First-principles data

crystal, space group, case, experimental value, method, remark, result
CaCu₈Zn₄, C2/m, "zinc-site indium, substitution level 1/8", -, r2SCAN, -, lattice constant a 9.928 Å; lattice constant b 8.572 Å; lattice constant c 4.960 Å; mean distance from the doped site to its 10 nearest neighbours 2.644 Å; change in volume per atom 2.872 %
Mn2CoAl, F-43m, "As substituting for Co, 1 in 8", -, r2SCAN, "doubtful: the run may have ended in a false, metastable or unconverged electronic or spin state", lattice constant a 6.016 Å; mean distance from the doped site to its 8 nearest neighbours 2.729 Å; change in volume per atom 5.589 %
MgCd₂S₂Se, Cm, -, -, HSE06, -, lattice constant a 15.38 Å; lattice constant b 4.178 Å; lattice constant c 9.932 Å
c-Zr₃N₄, -, "nitrogen-site fluorine, substitution level 1/16", -, r2SCAN, -, lattice constant a 6.812 Å; mean distance from the doped site to its 9 nearest neighbours 2.576 Å; change in volume per atom 1.478 %
V3RhAu, I4mm, "Ag substituting for Rh, 1 in 5", -, r2SCAN, -, lattice constant a 3.033 Å; lattice constant c 15.56 Å; mean distance from the doped site to its 13 nearest neighbours 2.853 Å; change in volume per atom 0.753 %
V2W3C2N3, P3m1, "B substituting for N (next to 6 W), 1 in 12", -, r2SCAN, -, lattice constant a 2.855 Å; lattice constant c 13.79 Å; mean distance from the doped site to its 6 nearest neighbours 2.195 Å; change in volume per atom 0.510 %
Mg2Cd3S2Se3, Cm, -, -, HSE06, -, lattice constant a 21.89 Å; lattice constant b 4.212 Å; lattice constant c 5.940 Å; density 4.323 g/cm³; mean distance to the nearest neighbour 2.538 Å; β of the conventional cell 105.6 °
HgZn₃SSe₃, P1, -, -, r2SCAN, -, lattice constant a 4.023 Å; lattice constant b 7.007 Å; lattice constant c 7.037 Å
β-Ti3Au, Pm-3n, "Mo substituting for Au, 25% Mo", -, r2SCAN, -, lattice constant a 5.087 Å; mean distance from the doped site to its 12 nearest neighbours 2.808 Å; change in volume per atom 0.111 %
RhTeBr, -, nanosheet, -, HSE06, -, lattice constant a 3.728 Å; lattice constant b 6.754 Å; height between the outermost atoms 2.900 Å
Zr₈C₃N₄O, R3̄m, "carbon-site silicon, substitution level 1/6", -, r2SCAN, -, lattice constant a 6.625 Å; lattice constant c 16.21 Å; mean distance from the doped site to its 6 nearest neighbours 2.469 Å; change in volume per atom 3.166 %
Th₅Pb₃, P6₃/mcm, "thorium-site yttrium (8-fold site), substitution level 1/20", -, r2SCAN, -, lattice constant a 9.521 Å; lattice constant c 6.527 Å; mean distance from the doped site to its 8 nearest neighbours 3.307 Å; change in volume per atom -0.518 %
1T-TiSe₂, -, -, "a = 3.53, c = 6 Å (CdI2 type)", r²SCAN+rVV10, -, lattice constant a 3.546 Å; lattice constant c 6.095 Å
Sc₄SiSe₃, I4/mmm, -, -, r2SCAN, -, lattice constant a 5.449 Å; lattice constant c 11.01 Å
TiTa₅, P2₁/m, "titanium-site hafnium, substitution level 1/4", -, r2SCAN, -, lattice constant a 5.752 Å; lattice constant b 4.667 Å; lattice constant c 8.563 Å; mean distance from the doped site to its 8 nearest neighbours 2.928 Å; change in volume per atom 1.052 %
ordered WS₁.₅Te₀.₅, -, "tungsten-site vanadium (next to 5 S and 1 Te) in a sheet, substitution level 1/12", -, HSE06, -, lattice constant a 3.255 Å; lattice constant b 5.602 Å; height between the outermost atoms 3.481 Å; mean distance from the doped site to its 6 nearest neighbours 2.427 Å; change in area per atom 0.583 %
Ba₃Fe₂O₅Br₂, I2₁3, "oxygen-site nitrogen (4-fold site), substitution level 1/10", -, r2SCAN, not the ground state, lattice constant a 10.12 Å; mean distance from the doped site to its nearest neighbour 1.691 Å; change in volume per atom -0.131 %
SnS₂, Fd3̄m, "tin-site gold, 25% Au doping", -, r2SCAN, -, lattice constant a 10.35 Å; mean distance from the doped site to its 6 nearest neighbours 2.506 Å; change in volume per atom -2.445 %
LaRu2Sb2, Cmme, "Mn substituting for Ru (5-fold site), 1 in 12", -, r2SCAN, -, lattice constant a 6.470 Å; lattice constant b 6.471 Å; lattice constant c 10.41 Å; mean distance from the doped site to its 5 nearest neighbours 2.673 Å; change in volume per atom 0.718 %
Mg₂RuGa₃, R3̄m, "gallium-site zinc, substitution level 1/12", -, r2SCAN, -, lattice constant a 5.225 Å; lattice constant c 12.44 Å; mean distance from the doped site to its 12 nearest neighbours 2.803 Å; change in volume per atom -0.352 %
Zr₂AgS₄, Fd3̄m, "sulfur-site chlorine, substitution level 1/32", -, r2SCAN, -, lattice constant a 10.73 Å; mean distance from the doped site to its 4 nearest neighbours 2.785 Å; change in volume per atom 0.248 %
BaB₂VO₆, R3̄, -, -, r2SCAN, -, lattice constant a 5.020 Å; lattice constant c 16.20 Å
GeSi10C, P3m1, "As substituting for Si (site 2 of 10), 1 in 40", -, r2SCAN, -, lattice constant a 3.755 Å; lattice constant c 18.43 Å; mean distance from the doped site to its 4 nearest neighbours 2.403 Å; change in volume per atom 0.017 %
In2Sn5, Immm, -, -, r2SCAN, -, lattice constant a 3.403 Å; lattice constant b 4.557 Å; lattice constant c 25.05 Å; density 7.038 g/cm³; mean distance to the nearest neighbour 3.202 Å; shortest distance between two atoms 3.140 Å